DFT results

| Formula | Symmetry | Case | Functional | Result | observed |
|---|---|---|---|---|---|
| PbMgGa2N4 | I-42m | - | r2SCAN meta-GGA | ρ_calc 6.77 g/cm³; formation energy ΔEcp relative to the most competing phases 229 meV per atom; crystal binding energy relative to isolated atoms 3.96 eV/atom | - |
| Ni2GaGe | #11 | - | r2SCAN+rVV10 | magnetic moment per atom 0.0 Bohr magnetons per atom | - |
| LaRh2P2 | #129 | - | r2SCAN meta-GGA | magnetic moment per atom 0.0 Bohr magnetons per atom | - |
| CsNa2PrSb2O6 | #147 | - | r2SCAN+rVV10 | incompressibility 34 GPa | - |
| Ni5(SeO3)4Br2 | P-1 | u: 9.3, double counting: following, bands: pbesol, kelvin: 600 | PBEsol+DMFT at 600 K with U = 9.3 eV, paramagnetic | gap in the paramagnetic DMFT spectral function 4.7 eV; largest dynamically screened local magnetic moment along a single axis in the paramagnetic phase (DMFT) 1.89 μB; maximum instantaneous local moment along a single axis (DMFT) 1.92 μB | - |
| Zr4C3N | #166 | - | r2SCAN meta-GGA | modulus of rigidity (G) 180 GPa; E 431 GPa | - |
| TcCuAl2 | #123 | (100) surface plane | r2SCAN meta-GGA | γ_surf 2.1 J/m2 | - |
| YMnB4 | #55 | - | r2SCAN meta-GGA | modulus of rigidity (G) 193 GPa; E 432 GPa | - |
| Al8Sb7P | F-43m | - | HSE06 hybrid DFT | volume per atom 28 Å^3/atom | - |
| Hf2Co17 | #166 | - | r2SCAN with spin-orbit coupling, self-consistent | self-consistent r2SCAN magnetocrystalline anisotropy constant K 0.50 MJ/m³; MCA energy per magnetic atom calculated self-consistently with r²SCAN 0.042 meV | - |
| silicon monotelluride | #36 | (010) surface plane | r2SCAN meta-GGA | ionization potential 4.7 eV | - |
| SiAsTe3 | #148 | - | r2SCAN+rVV10 | modulus of rigidity (G) 16 GPa; E 41 GPa | - |
| Sc4Hf3O12 | #2 | - | derived from DFT (r2SCAN) | Eg (r2SCAN starting point of G0W0) 4.78 eV | - |
| Be3(PO4)2·2H2O | #15 | - | r2SCAN+rVV10 | ΔHf -2.2 eV/atom | - |
| B1 lead monosulfide | - | - | the relaxation of a second structure type (r2SCAN) | calculated Kohn–Sham gap change on transformation to the zincblende phase 0.26 eV; relative change in volume on going to the zincblende phase 34.9 % | - |
| C2H6TeSBr4 | #2 | - | r2SCAN+rVV10 | modulus of rigidity (G) 5 GPa; E 14 GPa | - |
| Fe2Ni9Cu | #123 | - | r2SCAN with spin-orbit coupling, self-consistent | self-consistent r2SCAN magnetocrystalline anisotropy constant K -0.32 MJ/m³; MCA energy per magnetic atom calculated self-consistently with r²SCAN -0.024 meV | - |
| Nb3Al2 | #139 | - | r2SCAN meta-GGA | magnetic moment per atom 0.0 Bohr magnetons per atom | - |
| SrAl2As2O7 | R-3 | - | r2SCAN meta-GGA | ρ_calc 3.64 g/cm³; formation energy ΔEcp relative to the most competing phases -3 meV per atom; crystal binding energy relative to isolated atoms 5.41 eV/atom | - |
| 24R-SiC | R3m | - | diffusion Monte Carlo on cohesion (with LDA's fixed nodes) | DMC cohesive energy 6.54 eV/atom | SiC (β (cubic), F-43m): cohesive energy = 6.34 eV per atom |
| CrOF | #59 | - | r2SCAN+U+rVV10 | modulus of rigidity (G) 62 GPa; E 149 GPa | - |
| hexagonal yttrium disilicide | - | - | r2SCAN meta-GGA | ΔHf -0.5 eV/atom | - |
| monoclinic sodium manganese(III) oxide | - | - | r2SCAN+U+rVV10 | incompressibility 111 GPa | - |
| Y4MnGa12 | #229 | - | r2SCAN meta-GGA | calculated bandgap 0.0 eV | - |